[HSE06] Cu2TiS3 in C2/m: average of the 9 shortest interatomic distances from the Ti site = 2.593 Å